Calculated properties

At the DFT (r2SCAN) level, the (11-20) surface of MoRu [P-6m2] (6.9 Å film) shows a N(E) within ~0.2 eV of E_F of 1.111 states/eV per atom.
According to DFT-PBEsol, ZrTiCoSi2 (100) [I-4m2, #119] (t_film = 7.6 Å) has a workfunction of 4.1 eV.